First-principles data

At the RPBE level, Nb diffusion along the Σ7 (321)[-111] symmetric tilt grain boundary in bcc Mo (remark: the same calculation in r2SCAN missed its lab check; may depend on the cell's width) shows a migration energy of the Nb interstitial or interstitialcy along [1-45] of 2.90 eV.